Within r2SCAN-L, the (100) facet of BaIrPtGa2 (P4/nmm) (d_slab = 8.7 Å) is found to have an electron work function of 3.36 eV.
Within GGA-PBEsol, the (010) facet of V4W5 (C2/m) (d_slab = 4.3 Å) is found to have an electron work function of 4.76 eV.